DFT results

A neutral Ni vacancy in Co2Ni3Cu (P-3m1) (36-atom cell) was studied in r2SCAN, where its average displacement of first-nearest-neighbor atoms away from the defect site equals -0.022 angstrom and its largest displacement of a host atom equals 0.058 angstrom. BaNi2Sn2O7 (No. 139) was studied in PBEsol (remark: not the ground state), where its lattice parameter a equals 4.140 angstrom and its c lattice constant equals 16.93 angstrom. Within PBEsol, Bi_Sb in Mg2RhCoSb2 (No. 15) (1 in 8) is found to have a DOS within ~0.4 eV of EF of 0.570 states/eV per atom, a spin polarization near the Fermi level of -2.66 %, a net μ_spin per cell of 3.835 Bohr magnetons and a maximum spin magnetic moment on a single atom of 0.863 Bohr magnetons. Within SevenNet-l3i5 (machine-learned potential), Cs2Al2P2S (No. 12) is found to have a lowest optical-branch frequency at the BZ center (negative for an imaginary mode) of 44.98 cm^-1. The (0001) surface of NiSe (P63/m) (3.7 Å film) was studied in MACE-MPA-0 (machine-learned potential), where its surface energy σ equals 0.40 J m-2. BaSr2Zn (No. 123) was studied in PBEsol, where its Debye temperature from elastic constants equals 162.6 K. Within r2SCAN, S_i^{0} in Sr2B2S5 (No. 1) (36-atom cell, from the pure elements) is found to have a defect formation enthalpy ΔHf of 0.12 eV. Within HSE06, the AuGaS2(11-20) surface (No. 166) (3.6 Å film) is found to have an EA of 3.44 eV. Within PBEsol, the MnIr2Ni6(001) surface (No. 2) (10.8 Å film) (remark: not the ground state) is found to have a magnetic moment of 0.48 μB per atom. RhPt2Ni2Al5 (No. 123) was studied in HSEsol+SOC, where its calculated energy band gap equals 0.00 eV. A sheet of Pt2S3Se was studied in WC, where its ionization potential (IP) equals 6.05 eV. Within LDA, Rh2Al3 (No. 164) is found to have a DOS within ~0.2 eV of EF of 0.573 states/eV per atom. V_C^{0} (next to 6 Nb) in Nb2WTiC4 (No. 160) (32-atom cell, from the pure elements) was studied in PBEsol, where its defect formation enthalpy ΔHf equals 0.37 eV. V5WRu4 (No. 123) was studied in r2SCAN, where its enthalpy of formation equals -0.28 eV atom⁻¹. Within HSE06, AgCu3 (No. 123) is found to have a DOS within ~0.2 eV of EF of 0.224 states/eV per atom. The (11-20) surface of LaYSeS (R3m) (16.1 Å film) was studied in r2SCAN+SOC, where its DOS within ~0.2 eV of EF equals 0.579 states/eV per atom. Within optB86b-vdW, the Nb2MoZn(110) surface (No. 123) (9.2 Å film) is found to have a DOS within ~0.2 eV of EF of 0.814 states/eV per atom. Ge_i^{0} in RbGeVCl6 (No. 149) (27-atom cell, from the pure elements) was studied in PET-OMat-S (machine-learned potential), where its defect formation enthalpy ΔHf equals 1.30 eV. Within PET-OMat-S (machine-learned potential), Cd_Zn (site 5 of 7) in MgHfZn11 (No. 2) (1 in 22) is found to have a ΔE_sub of 0.34 eV. Ni6GaAl5 (No. 65) was studied in r2SCAN, where its DOS within ~0.4 eV of EF equals 0.443 states/eV per atom. Cu2InSb (No. 26) was studied in LDA, where its DOS within ~0.4 eV of EF equals 0.303 states/eV per atom. Within MACE-MPA-0 (machine-learned potential), Zn2In3 (No. 127) (remark: doubtful: it relaxed to a cell whose proportions differ from the given one's by over 8%) is found to have an enthalpy of formation of 0.07 eV atom⁻¹. Within PET-OMat-S (machine-learned potential), Nb_Co^{0} (next to 4 Co, 2 Cr and 6 Nb) in NbCrCo (No. 38) (36-atom cell, from the pure elements) is found to have a defect formation enthalpy ΔHf of 1.04 eV. Within BLYP, anti-CdI2-type Ti2O (No. 164) is found to have a DOS within ~0.4 eV of EF of 0.421 states/eV per atom.